Simulation summary

According to HSE06 on r2SCAN geometries, a Ga atom (bonded to 4 O; 3.84 Å from the defect) at an O vacancy holding one H (charge +1; as H on metal; the missing O was bonded to 2 In and 1 Ga; nearest metals In at 2.1 Å, In at 2.2 Å, Ga at 2.9 Å, Zn at 3.8 Å and Zn at 4.1 Å) in reduced-density amorphous InGaZnO4 (ρ = 5.53 g cm⁻³) (remark: such values missed their lab check; a learned potential made the glass) has a ⁷¹Ga NMR quadrupolar coupling parameter C_Q of -24.8 MHz.